rhombohedral NaRhTe₂ [No. 166] was studied in r²SCAN+D3(BJ)-ATM, where its volume equals 25 Å³ per atom.
Within GGA-PBEsol, tetragonal SrYZn [No. 139] is found to have a resistivity times mean free path, ρλ (in the basal plane) of 13.86 10⁻¹⁶ Ω m², a resistivity times mean free path, ρλ (along c) of 55.36 10⁻¹⁶ Ω m², a Poisson's ratio (Hill average) of 0.320, a longitudinal speed of sound in a polycrystal of 3.324 km/s, a transverse speed of sound in a polycrystal of 1.710 km/s and an elastic Debye temperature of 182.1 K.
Within GGA-PBEsol, tetragonal BaInAlTe₄ [No. 125] is found to have a lowest optical phonon at the zone centre (negative if imaginary) of 27.84 cm⁻¹.
cubic Ti₄O [No. 221] was studied in HSE06 (remark: doubtful: it includes the strain energy of another functional's geometry), where its formation energy equals -1.1 eV per atom.
Within r²SCAN+rVV10, SnGe2As3 [Cm] (remark: doubtful: it includes the strain energy of another functional's geometry) is found to have a formation energy of 0.0 eV per atom.
Mo3WN4 [P-6m2] (-0.8% uniaxial strain along [11-20]) was studied in HSE06, where its density of states within about 0.2 eV of the Fermi level equals 0.370 states/eV per atom, its energy relative to the unstrained cell equals 1.142 meV/atom and its uniaxial stress, positive in tension equals -4.772 GPa.
Within r²SCAN+D3(BJ)-ATM+SOC, cubic Zr₂MoAu [No. 225] (ε_biax = +3% in the (001) plane, all other strains zero) is found to have a density of states within about 0.2 eV of the Fermi level of 0.814 states/eV per atom, a mean Fermi velocity of 3.806 10⁵ m/s, an energy relative to the unstrained cell of 34.57 meV/atom and a mean in-plane stress, positive in tension of 9.222 GPa.
Within GFN1-xTB (tight binding), SnGeSi4 [P3m1] (remark: without LO-TO splitting) is found to have a highest zone-center phonon frequency of 467 cm⁻¹.
L12 Ni₃Ge (ε_biax = -4.5% in the (111) plane, all other strains zero) was studied in r²SCAN (remark: doubtful: the average over energy may be far from the value at the Fermi level itself, and can even change the other way), where its density of states within about 0.2 eV of the Fermi level equals 0.511 states/eV per atom.
tetragonal Mn₃Pt₂ [No. 123] (same cell size and shape as Mn₃Ni₂) was studied in GGA-PBEsol, where its mean distance to the nearest neighbour equals 2.454 Å and its mean distance from the Pt site to its first shell of neighbours equals 2.632 Å.
orthorhombic ScHfIr₂ [No. 65] was studied in mBEEF, where its formation energy equals -1.0 eV per atom.
tetragonal Y₆Hg₂AlIn₃ [No. 107] was studied in r²SCAN+SOC, where its volume equals 26 Å³ per atom.
Within r²SCAN, monoclinic Ti₂NbGeSi₅ [No. 5] is found to have an electron-phonon coupling constant λ of 0.265 and an electrons' mean free path at 300 K of 13.80 nm.
tetragonal CoPt₄ [No. 87] was studied in OFR2, where its volume equals 14 Å³ per atom.
cubic V₃TaN [No. 221] was studied in SevenNet-0 (machine-learned potential), where its formation energy equals -0.5 eV per atom.
Within DD-RSH-CAM, rhombohedral CaZn₃SeTe₃ [No. 160] (2 GPa) is found to have a computed smallest direct gap of 2.921 eV.